Task: estimate the r2SCAN+rVV10//rev-vdW-DF2 result for atomic chlorine adsorbed on Si-terminated CoSi₂(111) (remark: the same calculation in rev-vdW-DF2 missed its lab check on binding energies).
Answer: harmonic Gibbs free energy of adsorption at 10 Pa and 200 °C -2.37 eV, harmonic Gibbs free energy of adsorption at 10 Pa and 300 °C -2.16 eV and harmonic Gibbs free energy of adsorption at 10 Pa and 400 °C -1.95 eV

Task: estimate the PBE0-D3(BJ)/SMD//B3LYP-D4 result for the cleavage of the Si–N bond of the silicon nitride cluster model Si(NH₂)₂F-NH₂ by H₃PO₄ in aqueous solution (3 additional explicit water molecules, 1 M etchant, associative mechanism) (remark: this method missed its lab check; in ωB97M-V/SMD it lies below a neighboring minimum, so is no barrier from that side).
Answer: ΔG_TS4 relative to the sum of the isolated reactants (H transfer, T = 25 °C) -60.3 kJ mol⁻¹

Q: What does B2GP-PLYP-D3(BJ)//ωB97X-D3(BJ) give for the gas-phase dissociation ZrF(NMe2) → Zr(NMe2) + F (remark: not checked against measurements; a ground state's spin is unsure)?
A: The bond strength (BDE, 0 K) is 6.68 eV.

Task: estimate the r2SCAN result for an O atom (bonded to 1 In, 1 Ga and 1 Zn; 2.79 Å from the defect) at an O vacancy holding one H (charge +1; as H on metal; the missing O was bonded to 3 In and 1 Ga; nearest metals Ga at 1.9 Å, In at 2.2 Å, In at 2.4 Å, In at 2.6 Å and Zn at 3.3 Å) in amorphous InGaZnO₄ with a low mass density of 5.53 g cm⁻³ (remark: not checked against measurements; a learned potential made the glass; includes a lasting rearrangement of the glass; without the cell's charged background, about 0.2 eV higher per unit of positive charge; with the core hole its sign may differ).
Answer: initial-state O 1s core-level shift (CLS) from the mean O binding energy in the defect-free film -0.46 eV and ΔEB(O 1s, initial state) with respect to the same site in the defect-free cell 0.08 eV